alpha-quartz SiO2, boron replacing silicon (B_Si), charge 0, spin 1/2, about C1 symmetry, nucleus: B with 3 O at 1.37 Å, part of the defect, 2.39 Å from the atom with the most spin by HSE (remark: in a test radical the isotropic part was over 25% off the all-electron value) => isotropic component of the boron-11 hyperfine interaction -0.19 MHz, dipolar hyperfine coupling T of ¹¹B (A∥ = a_iso + 2T) 1.39 MHz
Al (#225), uniaxial strain εzz, z ⊥ (100), εxx = εyy = εxy = 0 by r²SCAN (remark: past the first instability in r2SCAN) => min. phonon freq. (24% tensile strain, small-supercell q-points, excl. Γ acoustic modes, imaginary if < 0) -1.57 THz
monoclinic ZrO2, interstitial fluorine (F_i), net magnetization 1 μB (q = 0), 0 μB (q = -1), metastable geometry for q = 0 by r²SCAN (remark: this method missed its lab check) => charge-state transition level (0/-1) referenced to the VBM 0.58 eV, charge-state transition level (0/-1) under the CBM 3.57 eV
MoCl5 adsorbed on the Si-terminated (10-11) surface of hexagonal MoSi2 by r2SCAN+rVV10//rev-vdW-DF2 (remark: the same calculation in rev-vdW-DF2 missed its lab check on binding energies; the surface itself rearranges) => harmonic free energy of adsorption at 10 Pa and 200 °C -1.96 eV, harmonic free energy of adsorption at 10 Pa and 300 °C -1.66 eV, harmonic free energy of adsorption at 10 Pa and 400 °C -1.36 eV
wurtzite Al0.67Sc0.33N with 6.25% Zn on the cation sublattice compensated by V_N on 2.08% of N sites, no applied stress, one quasirandom Al29Sc16Zn3N47 supercell, single-domain homogeneous reversal by way of the h-BN-type structure by r2SCAN+rVV10 => transition-state cell volume normalized per cation site 22.32 Å3, axial ratio c/a of the saddle-point configuration 1.300, theoretical band gap (at the transition state) 0.73 eV
amorphous Al2O3 with 7.2 OH per nm², reaction Si(nPr)Cl3 → SiC3H7Cl2* + Cl* (Si(nPr)Cl3 = trichloro(propyl)silane), 1.11 nm² cell by optB88-vdW//r2SCAN+rVV10 (remark: r2SCAN+rVV10 missed its lab check on barriers; one patch of a glass that a learned potential made; the slab has a lower form) => energy of the transition state with respect to the separated reactants -0.53 eV
polar orthorhombic (Pca21) Hf0.5Zr0.5O2 with Ti on 6.25% of the cation sites, clamped to the polar phase's (001) plane at +2% biaxial strain, in its own lowest orientation, one quasi-random Hf15Zr15Ti2O64 cell by HSE06 on r2SCAN+rVV10 geometries (remark: not checked against measurements) => offset of the highest occupied level from that of the polar Pca2_1 film, aligned at the anions -0.01 eV, CBM position referenced to the CBM of the polar Pca21 film, using anion alignment 0.01 eV
wurtzite AlN, vacancy on the nitrogen sublattice (V_N), net magnetization 0 μB (q = +1), 1 μB (q = 0) by DD-r2SCAN (remark: such values missed their lab check) => relaxation energy in charge state +1, from the equilibrium geometry of charge state 0 1.00 eV, Huang–Rhys factor S for relaxation in charge state +1 from the geometry of charge state 0 19, effective vibrational energy ħΩ of the charge +1 state along the +1/0 configuration coordinate 46 meV, relaxation energy in charge state 0, from the equilibrium geometry of charge state +1 0.98 eV, Huang–Rhys factor S for relaxation in charge state 0 from the geometry of charge state +1 18, effective vibrational energy ħΩ of the charge 0 state along the +1/0 configuration coordinate 48 meV
cyclo[CCHCHCHCH]* -> CHCHCHCHC* on Al/Rh-terminated RhAl(110) by optB88-vdW//rev-vdW-DF2 (remark: not checked against measurements) => ΔE_rxn (species adsorbed separately) 0.61 eV
bixbyite In2O3 (#206), vacancy–nitrogen complex (V_In–N_O), charge +4, C1 symmetry, local vibrational mode: the 2nd highest of 6 found about its light atoms by RPBE at r2SCAN's lattice (remark: its lab check passed, but had no case like this; further local modes may be missing) => harmonic frequency 1261 1/cm
amorphous InGaZnO4 (cooled at 3 K/ps), O atom (neighbours Ga at 1.82 Å (which has 4 O), Ga at 1.85 Å (3 O), Zn at 2.03 Å (5 O); 3.08 Å from the defect) at an O vacancy (charge +1; the missing O was bonded to 1 In, 1 Ga and 1 Zn; nearest metals Ga at 1.9 Å, In at 2.1 Å, Zn at 2.2 Å, Ga at 3.6 Å and Ga at 3.7 Å) by LAK on r2SCAN geometries (remark: a learned potential made the glass; this form is never the stable one in HSE06) => s contribution to the local spin moment in the PAW sphere 0.005 electrons, l = 1 projected spin population in the atom's PAW augmentation sphere 0.051 electrons
bare Mo(110) surface, Si atom (bonded to O and 3 C) of intact adsorbed SiMe3(OMe), surface coverage 0.89 nm⁻² by RPBE ΔSCF on r2SCAN+rVV10 geometries (remark: not checked against measurements; the hole is probably overscreened in this small cell) => core-level Si 2p3/2 binding-energy shift (relative to Si bonded to O and 3 C in gaseous SiMe3(OMe), after adding the adsorbate-free surface's work function) -0.08 eV
solid Ga(PMe3)Cl3, molecular crystal, space group P21/m, 2 formula units per primitive cell, hypothetical packing copied from the Al analogue by rev-vdW-DF2 => average Ga–Cl bond length 2.206 angstrom, average Ga–P bond length 2.363 angstrom, shortest intermolecular Cl···H distance 2.63 angstrom, shortest intermolecular Cl···C distance 3.63 angstrom, shortest intermolecular H···H distance 2.70 angstrom, shortest intermolecular Ga···Cl distance 4.14 angstrom
cubic zincblende Ga0.75Sc0.25N having O on 6.25% of its anion sites and compensating vacancies on 2.08% of its cation sites, cell and ions relaxed to zero stress, single Ga35Sc12N45O3 SQS cell by DFT-LDA (remark: not checked against measurements) => energy referenced to the wurtzite polymorph 45.7 meV per formula unit
intact Zn–O bond near the amorphous HfO2/amorphous InGaZn4O7 interface, 0.2 Å into the amorphous HfO2 from interface 1, total charge 0, reaction: among the atoms of Zn-O + H2O, a step that breaks O-Hf and O-H and forms Ga-O, Zn-O, Zn-O, O-Hf and O-H by HSE (remark: one path at one site in one model; a more direct path may be much lower; an end point may not be fully relaxed; not checked against measurements) => forward reaction barrier 0.77 eV
α-RhBi2, crystal structure from r2SCAN, cell edges b, a, c in order of increasing length by GGA-PBEsol => average Fermi velocity 5.24 ×10⁵ m/s